Calculated properties

Crystal	Space group	Case	observed	Functional	Remark	Result
Ta2Ni3 intermetallic	P4/nmm	+0.5% biaxial strain in the (001) plane	-	EAM (force field)	doubtful: it relaxed to a cell whose proportions differ from the given one's by over 8%	V/N 13.3 A^3/atom
Ga4SSe5	C2/m	-	-	GGA-PBEsol	-	DOS within ~0.2 eV of EF 0.232 states/eV per atom
nickel silicide Ni3Si	Fm-3m	-	Ni3Si (Pm-3m): density = 7.91 g/cm³ (X-ray)	GGA-PBEsol	-	D_calc 8.072 g cm⁻³; mean distance to the closest neighbouring atom 2.389 angstrom; lattice constant a 5.518 angstrom; mean distance between the nickel site and the 8 closest atoms 2.389 angstrom
NbCu2CoAl2 intermetallic	Pmma	+2% uniaxial strain along [010]	-	r2SCAN+rVV10	-	V/N 13.0 A^3/atom
Li5NBr2	Immm	-1.5% biaxial strain in the (001) plane	-	HSE	-	V/N 16.8 A^3/atom
ScWMo4 intermetallic	C2/m	+1% uniaxial strain along [001]	-	r²SCAN	-	DOS within ~0.2 eV of EF 0.649 states/eV per atom; strain energy per atom 1.517 meV/atom; uniaxial stress σ (positive in tension) 3.019 GPa
nickel boride Ni5B2	Cmmm	no spin	-	RPA@PBEsol	doubtful: it includes the strain energy of another functional's geometry	E − E(FM start) -3.77 meV per Ni atom
potassium sodium lanthanum fluoride K2NaLaF6	I4/m	+0.75% biaxial strain in the (001) plane	-	HSE06+BSE	doubtful	binding energy of the first direct exciton 2.775 eV; lowest bright exciton energy 6.330 eV; BSE refractive index at 589 nm 1.473
K5CoSeO2	P4/mmm	-	-	DD-r2SCANH	-	calculated Eg 2.92 eV
C4H5ClN2O4	P21/c	at 4.5 GPa	-	LDA	doubtful	directional harmonic mean hole mass ⟨1/mh*⟩⁻¹ 6.011 m_0
BeMg3TeS3	Amm2	-	-	PET-OMAD-S+D3(BJ) (machine-learned potential)	-	bulk modulus 59 GPa
magnesium molybdenum selenide MgMo5Se8	F-43m	-	-	r²SCAN	-	arithmetic mean of the Voigt and Reuss shear moduli 31.90 GPa; VRH Young's modulus 87.09 GPa; elastic constant C11 145.6 GPa; elastic constant C12 88.36 GPa; elastic constant C44 34.32 GPa
Cs2Rb2KCuSb2	R-3m	+2% biaxial strain in the (10-10) plane	-	r²SCAN	-	V/N 42.2 A^3/atom
Heusler TiCo2Al	Fm-3m	+1% uniaxial strain along [001]	-	LDA	-	calculated Eg 0.00 eV
Ba6Re2N6O	R-3	-	-	HSE	-	magnetization M 0.00 μB/atom
C2H9N4O4As	Cc	at 1.5 GPa	-	rVV10	without LO-TO splitting	ω_max(Γ) 3414 1/cm
cesium palladium hydride Cs2PdH6	Fm-3m	-	-	LDA	-	Poisson's ratio νH in the Hill approximation 0.351; isotropic aggregate VP 2.488 km s⁻¹; transverse elastic wave velocity in the polycrystal 1.190 km s⁻¹; elastic Debye temperature θD 151.4 K
cesium sodium mercury antimonide Cs2Na2HgSb2	R-3m	-	-	DD-RSH-CAM	-	calculated smallest valence-to-conduction band gap at the same k-point 1.747 eV
CoC4N2H4I2	Cmmm	-	-	r2SCAN+rVV10	-	magnetization M 0.08 μB/atom
C10H12N2	P21/c	at 2 GPa	-	GW (G0W0@r2SCAN)	-	calculated Eg 6.15 eV
hafnium aluminum gallium nitride Hf6AlGa2N3	C2/m	-	-	HISS+SOC	-	DOS within ~0.4 eV of EF 0.278 states/eV per atom
Pt3AgZn2 intermetallic	P4/mmm	-	-	GAM	-	DOS within ~0.2 eV of EF 0.287 states/eV per atom
cubic Mn3Ga	Fm-3m	+3% biaxial strain in the (111) plane, other dimensions held	unstrained Mn3Ga (tetragonal DO22, I4/mmm): band gap = 0 eV (a metal, no gap)	LDA	-	calculated Eg 0.00 eV
indium telluride In2Te	Cmcm	at 2 GPa	-	GGA-PBEsol	-	calculated Eg 0.00 eV